Computed values

Crystal & Symmetry & Method & Remark & Mixing energy relative to LaPd$_{2}$Zn$_{2}$ and LaPd$_{2}$Hg$_{2}$ in the I4/mmm structure [meV per atom] \\
\hline
LaPd$_{2}$ZnHg & F222 & DFT-LDA & doubtful: it includes the strain energy of another functional's geometry & 17.12 \\